{"compound": "ZnAlON", "space_group": "Pmc21", "method": "at 0 K, r2SCAN+rVV10", "largest linear electro-optic coefficient at constant strain [pm/V]": 2.17, "maximum clamped electro-optic figure of merit n³r [pm/V]": 19.3, "clamped n³r/ε in the optimal direction (ε parallel to the applied field) [pm/V]": 2.24}
{"compound": "monoclinic lithium zirconate", "method": "a photodiode's simulation (drift-diffusion, with HSE06's gap and AMSET on r2SCAN's bands)", "photodetector bandwidth [GHz]": 2.82, "bandwidth-efficiency product [GHz]": 2.82, "saturation current density J_sat [A/cm²]": 629.3, "QE at 193 nm [%]": 100}
{"compound": "HgGa2Se3", "space_group": "C2/m", "system": "temperature: 300, grain: 20", "method": "Boltzmann equation in the hybrid HSE06+D3", "average lattice thermal conductivity at room temperature from the Boltzmann transport equation (HSE06) [W/mK]": 2.35, "κL along the lowest-κ direction at room temperature (HSE06, BTE) [W/mK]": 0.88, "HSE06 Boltzmann-transport lattice thermal conductivity anisotropy (highest/lowest direction) at room temperature": 5.26, "average phonon linewidth as a percentage of frequency at room temperature from a BTE calculation at the HSE06 level [%]": 1.70, "wave-like tunneling fraction of κL at room temperature from the Boltzmann transport equation with HSE06 [%]": 3.00, "directionally averaged HSE06 κL at room temperature with 20 nm grains [W/mK]": 0.990}
{"compound": "MgZnS2", "space_group": "Pna21", "system": "(320) surface", "method": "DFT-r2SCAN", "specific surface energy [J/m^2]": 0.57}